With CCSD(T)//ωB97X-D3(BJ), we obtain for homolytic cleavage of the Sc–Br bond in gaseous ScBr (remark: not checked against measurements; includes a large, rough spin-orbit shift; a ground state's spin is unsure) a bond strength (BDE, 0 K) of 3.69 eV.